First-principles data

Crystal, Space group, System, Method, Remark, Result
Dy4 Pb1 Te3, "Cmmm, No. 65", -, r2SCAN meta-GGA, 4f moments left out, magnetic moment per atom 0.00 μB per atom
Li2SnSe3, Cc, -, HSE06+D3, -, magnetic moment per atom 0.00 μB per atom
AgCd3(H2PO3)8·4H2O, P1, -, r2SCAN+rVV10, the magnetic order is undecided, magnetic moment per atom 0.02 μB per atom
Co1 Cu2 O5 Si1, "C2/m, No. 12", -, r2SCAN+U, -, maximum atomic magnetic moment μ_max 2.60 μB; saturation magnetic polarisation Js 0.00 T; energy change from FM to the most stable non-FM ordering -10 meV per magnetic atom
Ho3Cu7Si4, C2/m, (20-1) surface, r2SCAN meta-GGA, -, ΔE_ads of undissociated H₂ at the r²SCAN level -0.16 eV
heterogenite (CoO₂H), "R-3m, No. 166", "(0001) slab, non-spin-polarized", r2SCAN meta-GGA, may be polar, surface energy γ 2.01 J/m^2
Nb1 Te4 Zr1, "C2/m, No. 12", -, r2SCAN+rVV10, -, magnetic moment per atom 0.00 μB per atom
Ba3 Ga1 O5, "I4/mcm, No. 140", -, r2SCAN meta-GGA, -, magnetic moment per atom 0.11 μB per atom